Simulation summary

Pb/1H-NbS$_{2}$ free-standing monolayer with one S2 double vacancy, both S atoms of a column removed (one Pb atom), where it lands, in a periodic sheet of 46 atoms
functional: rev-vdW-DF2
work function on the side with the atom: 5.69 eV